DFT results

crystal	case	functional	remark	result
bare W(110) surface	reaction [C6H5N]H* + Ta(NMe2)5 → [C6H5N]Ta(NMe2)4* + HNMe2 (Ta(NMe2)5 = pentakis(dimethylamido)tantalum) at a full inhibitor layer of aniline (bound by aniline → C6H6N* + ½ H2; 2.7 per nm²), 1.48 nm² cell, gas at 10 Pa	transition-state theory on rev-vdW-DF2//r2SCAN+rVV10	not checked against measurements; with estimated vibrations	base-10 logarithm of the per-site net rate in s⁻¹ at 150 °C, assuming no competing reactions -17.8; base-10 logarithm of the per-site net rate in s⁻¹ at 250 °C, assuming no competing reactions -15.6; base-10 logarithm of the per-site net rate in s⁻¹ at 350 °C, assuming no competing reactions -14.1
bare Cu(111) surface	(ethylcyclopentadienyl)(pyrrolyl)ruthenium adsorbed on a full inhibitor layer of aniline (bound by aniline → C6H6N* + ½ H2; 5.4 per nm²), 1.48 nm² cell	optB88-vdW//r2SCAN+rVV10	not checked against measurements	energy of molecular adsorption, with negative values meaning bound -0.67 eV
a-SiO2 slab with 4.1 surface OH per nm²	reaction Ru(tmm)(CO)3 → Ru(tmm)(CO)2* + CO (Ru(tmm)(CO)3 = tricarbonyl(trimethylenemethane)ruthenium) at a full inhibitor layer of phenylphosphonic acid (bound by PhPO3H2 + OH* → PC6H6O3* + H2O; 3.4 per nm²), 1.45 nm² cell, gas at 10 Pa	transition-state theory on r2SCAN+rVV10	not checked against measurements; from a constrained structure, not a true saddle; one patch of a glass that a learned potential made; the final products' energy is unknown; the slab has a lower form; with estimated vibrations	base-10 logarithm of the per-site net rate in s⁻¹ at 150 °C, assuming no competing reactions -70.0; base-10 logarithm of the per-site net rate in s⁻¹ at 250 °C, assuming no competing reactions -57.0; base-10 logarithm of the per-site net rate in s⁻¹ at 350 °C, assuming no competing reactions -48.1
bare Ru(0001) surface	reaction [C5H6O2]H* + Hf(OtBu)4 → [C5H6O2]Hf(OtBu)3* + tBuOH (Hf(OtBu)4 = tetrakis(tert-butoxo)hafnium) at a full inhibitor layer of acetylacetone (enol) (bound by Hacac → C5H7O2* + ½ H2; 2.5 per nm²), 1.57 nm² cell, gas at 10 Pa	transition-state theory on optB88-vdW//r2SCAN+rVV10	not checked against measurements; with estimated vibrations	log10 of the first-order rate constant for desorption of the gaseous product in s⁻¹ at 250 °C 6.9; log10 of the reactive uptake coefficient at 250 °C -4.6
aminated m-HfO2(001) with 3.8 bridging NH2/nm² and 3.8 bridging OH/nm²	reaction O-H* + MoO2Cl2 → O-MoO2Cl* + HCl at a full inhibitor layer of aniline (bound by aniline + NH2* → C6H6N* + NH3; 3.8 per nm²), less one molecule per cell,, 1.06 nm² cell	HSE06-D3(BJ)//r2SCAN+rVV10	not checked against measurements; from a constrained structure, not a true saddle; the slab has a lower form; the true top may be higher	transition-state energy relative to the separated reactants -0.16 eV; ΔE‡ (from the adsorbed state) 1.51 eV; inhibitor-induced shift in transition-state energy (inhibited minus uninhibited surface, each at its best site) 0.64 eV
TiN(111) + 1 ML O (next-layer N sites) + 1/3 ML H (on O)	full inhibitor layer of 3-hexyne (bound by hexyne + H* → C6H11*), 1.62 nm² cell, 3.1 molecules per nm²	rev-vdW-DF2//r2SCAN+rVV10	r2SCAN+rVV10 missed its lab check on layers' densities and losses	total reaction energy of the layer divided by its number of molecules -1.36 eV